DFT results

* InGaZnO4 in a low-density amorphous state at 4.75 g/cm³, Ga atom (with a share of the trapped electrons; neighbours O at 1.82, 1.85 and 1.87 Å; nearest metal In at 2.62 Å; 1.87 Å from the defect) at an O vacancy (charge 0; the missing O was bonded to 2 In and 1 Ga; nearest metals Ga at 1.9 Å, In at 1.9 Å, In at 2.4 Å, Zn at 3.3 Å and Zn at 3.4 Å): HSE06 on r2SCAN geometries (remark: such values missed their lab check; a learned potential made the glass; the structure isn't a minimum in HSE06) nuclear quadrupole coupling constant C_Q of ⁷¹Ga 12.5 MHz, electric field gradient asymmetry parameter 0.64